DFT results

## the reaction CoH(PF3)2* → CoH(PF3)* + PF3* on Co/Si-terminated CoSi2(110)
rev-vdW-DF2 results
dTS(Co-P), breaking bond: 2.15 Å
magnitude of the imaginary vibrational wavenumber at the saddle point, slab kept rigid: 66 1/cm
transition-state net Bader charge of the adsorbate: -0.47 e
zero-point vibrational energy correction to the forward reaction barrier: -0.04 eV